Computed values

Crystal & System & Method & Remark & Result \\
\hline
β-Si$_{3}$N$_{4}$(0001) termination carrying 6.0 NH$_{2}$ + 6.0 NH per nm² & Ga atom (in CH5GaN; bonded to N and C, and to 2 N of the surface) of the adsorbed product of the step N-GaMe2* + NH3 → N-GaMe(NH2)* + CH4 (earlier: GaMe3 binds at N-H and loses Me as CH4), adsorbed at an areal density of 0.67/nm² & PBEsol ΔSCF on r2SCAN+rVV10 geometries & not checked against measurements; the product may have lower forms & core-level Ga 2p3/2 binding-energy shift (relative to Ga bonded to 3 C in gaseous GaMe3) -2.47 eV \\
fluorinated β-Ga2O3(010), with 2.9 terminal F and 8.7 bridging F per nm² & surface Ga atom (bonded to 2 O and 3 F; 1.2 Å below the surface's top heavy atom; one of 4 alike) & PBEsol ΔSCF on r2SCAN+rVV10 geometries & its lab check passed, but had no case like this; the surface is metastable, as it has a lower form & core-level Ga 2p3/2 binding-energy shift (relative to the substrate's own line) 0.94 eV \\
bare GaN (10-10) substrate & surface Ga atom (bonded to 3 N, and to Cl of the adsorbate; 0.1 Å below the adsorbate-free surface's top heavy atom) beside reacted SiH2Cl2 (split into ClH2Si (on Ga and N) and Cl (on Ga)), adsorbed at an areal density of 1.01/nm² & PBEsol ΔSCF on r2SCAN+rVV10 geometries & its lab check passed, but had no case like this; other products may be lower & core-level Ga 2p3/2 binding-energy shift (relative to the substrate's own line) 0.42 eV \\
bare amorphous InGaZnO$_{4}$ substrate & surface Ga atom (bonded to 3 O, and to C of the adsorbate; 1.2 Å below the adsorbate-free surface's top heavy atom) beside reacted CF2 (split into CF (on Ga and O) and F (on Ga and Zn)), adsorbed at an areal density of 0.86/nm² & HSE06 ΔSCF on r2SCAN+rVV10 geometries & its lab check passed, but had no case like this; one small patch, and a learned potential made the glass; other products may be lower & core-level Ga 2p3/2 binding-energy shift (relative to the substrate's own line) 1.07 eV \\
bare GaAs (110) substrate & Ga atom (in C2H6Ga; bonded to 2 C, and to As of the surface) of reacted GaMe3 (split into C2H6Ga (on As) and CH3 (on Ga)), adsorbed at an areal density of 0.74/nm² & PBEsol ΔSCF on r2SCAN+rVV10 geometries & not checked against measurements; other products may be lower & core-level Ga 2p3/2 binding-energy shift (relative to Ga bonded to 3 C in gaseous GaMe3) -0.89 eV \\
(101)-oriented α-cristobalite SiO$_{2}$ with a single-silanol surface concentration of 4.9 × 10¹⁴ cm⁻² & Ga atom (in C2H6GaO3; bonded to 2 C, and to 2 O of the surface) of the adsorbed product of the step O-GaMe2* + O3 → O-GaMe(CH2-OOOH)* (earlier: GaMe3 binds at O-H and loses Me as CH4), adsorbed at an areal density of 0.61/nm² & PBEsol ΔSCF on r2SCAN+rVV10 geometries & not checked against measurements; the product may have lower forms & core-level Ga 2p3/2 binding-energy shift (relative to Ga bonded to 3 C in gaseous GaMe3) 0.09 eV \\
(2×1)-reconstructed Si(100) surface with each dimer atom capped by one H & Ga atom (in C2H6Ga; bonded to 2 C, and to Si of the surface) of the adsorbed product of the step Si-H* + GaMe3 → Si-GaMe2* + CH4, adsorbed at an areal density of 0.85/nm² & PBEsol ΔSCF on r2SCAN+rVV10 geometries & not checked against measurements; the product may have lower forms & core-level Ga 2p3/2 binding-energy shift (relative to Ga bonded to 3 C in gaseous GaMe3) -1.40 eV \\
bare TiN (100) substrate & Ga atom (bonded to 3 C, and to N of the surface) of intact adsorbed GaMe3, adsorbed at an areal density of 0.86/nm² & r2SCAN ΔSCF on r2SCAN+rVV10 geometries & not checked against measurements; the hole is probably overscreened in this small cell & core-level Ga 2p3/2 binding-energy shift (relative to Ga bonded to 3 C in gaseous GaMe3, after adding the adsorbate-free surface's work function) -2.98 eV; final-state (screening) part of the Ga 2p3/2 shift (relative to Ga bonded to 3 C in gaseous GaMe3, after adding the adsorbate-free surface's work function) -2.31 eV \\
Mo(110) with half a monolayer of O adsorbed at three-fold hollows in a (2×1) pattern & Ga atom (in C4H10Ga; bonded to 2 C, and to 2 O of the surface) of reacted GaEt3 (split into C4H10Ga (on O) and C2H5 (on Mo)), adsorbed at an areal density of 0.89/nm² & PBEsol ΔSCF on r2SCAN+rVV10 geometries & not checked against measurements; other products may be lower & core-level Ga 2p3/2 binding-energy shift (relative to Ga bonded to 3 C in gaseous GaEt3, after adding the adsorbate-free surface's work function) -0.34 eV \\
(2×2) phase of fcc-site O on Ir(111) at 1/4 ML coverage & Ga atom (in CH3Ga; bonded to C, and to 3 Ir of the surface) of reacted GaMe3 (split into CH3Ga (on Ir) and 2 × CH3 (on Ir)), adsorbed at an areal density of 0.98/nm² & r2SCAN ΔSCF on r2SCAN+rVV10 geometries & not checked against measurements; other products may be lower & core-level Ga 2p3/2 binding-energy shift (relative to Ga bonded to 3 C in gaseous GaMe3, after adding the adsorbate-free surface's work function) -1.03 eV; initial-state part of the Ga 2p3/2 shift (relative to Ga bonded to 3 C in gaseous GaMe3, after adding the adsorbate-free surface's work function) 2.11 eV; final-state (screening) part of the Ga 2p3/2 shift (relative to Ga bonded to 3 C in gaseous GaMe3, after adding the adsorbate-free surface's work function) -3.14 eV \\
hydroxylated α-Al$_{2}$O$_{3}$(0001) termination with 15.3 μ-OH/nm² & Ga atom (in C4H10Ga; bonded to 2 C, and to 2 O of the surface) of the adsorbed product of the step O-H* + GaEt3 → O-GaEt2* + C2H6, adsorbed at an areal density of 0.73/nm² & PBEsol ΔSCF on r2SCAN+rVV10 geometries & not checked against measurements; the product may have lower forms & core-level Ga 2p3/2 binding-energy shift (relative to Ga bonded to 3 C in gaseous GaEt3) -2.08 eV \\